Computed values

LaInO₃(100) covered by Pb(001) by r2SCAN+rVV10 (remark: this method failed a lab check: a work of adhesion's change between two substrates) -> work of separation 0.65 J/m², work of adhesion (at most twice the metal's surface energy) 0.65 J/m², contact angle 67 degrees
monoclinic Nb₆C₅(021) on cubic ZrMo₂(111) by r2SCAN+rVV10 -> work of separation 5.12 J/m², shortest distance across 2.05 Å, contact potential -1.31 eV
Co2Si-type Ni₂Ge(101) on rhombohedral InGaZnO₄(112̄0) by r2SCAN+rVV10 (remark: this method failed a lab check: work of separation) -> work of separation 1.50 J/m²
α-Tl(101̄1) on rhombohedral RbSmS₂(0001) by r2SCAN+rVV10 (remark: this method failed a lab check: work of separation) -> work of separation 0.21 J/m²
P42/nmc ZrO2(100) on Cmcm InPO4(011) by r2SCAN+rVV10 -> work of separation 1.15 J/m², shortest distance across 2.03 Å, interface dipole -1.26 eV
NaCl-type TbAs(100) on layered LiNbO₂(0001) by r2SCAN+rVV10 (remark: this method failed a lab check: work of separation) -> work of separation 0.86 J/m²
B3 AlSb(110) on orthorhombic LaGaO₃(001) by r2SCAN+rVV10 -> work of separation 1.37 J/m², shortest distance across 1.75 Å, interface dipole 0.88 eV
rhombohedral KHoS₂(0001) on orthorhombic BaZnOS(011) by r2SCAN+rVV10 -> work of separation 0.80 J/m², shortest distance across 2.60 Å, interface dipole -2.10 eV
hexagonal YSi₂(101̄1) on monoclinic ZrSe₃(001) by r2SCAN+rVV10 (remark: this method failed a lab check: work of separation) -> work of separation 0.74 J/m²
tetragonal GeO₂(110) on hexagonal MoS₂(0001) by r2SCAN+rVV10 -> work of separation 0.34 J/m², shortest distance across 2.92 Å, interface dipole -0.08 eV
P4/nmm BiOCl(001) on Cmc21 Ca3Ti2O7(100) by r2SCAN+rVV10 -> work of separation 0.51 J/m², shortest distance across 2.86 Å, interface dipole 0.14 eV
tetragonal ZnGeAs₂(110) on cubic AlAs(110) by r2SCAN+rVV10 -> work of separation 1.77 J/m², shortest distance across 2.43 Å, interface dipole 0.12 eV